Within BLYP+D3(BJ), Sr₆SiGeO₂ (space group Imm2) is found to have a formation energy of -1.78 eV/atom.
Within DFT (PBEsol), TiV2NbO8 (space group Cmm2) is found to have a formation energy of -2.69 eV/atom.